At the r2SCAN level, diffusion of the pair of substitutional B and a vacancy on Si sites along the (103)[010] symmetric tilt grain boundary in C11b WSi2 (remark: not checked against measurements) shows a segregation energy relative to the same defect in bulk WSi2 (negative = favourable) of -2.03 eV.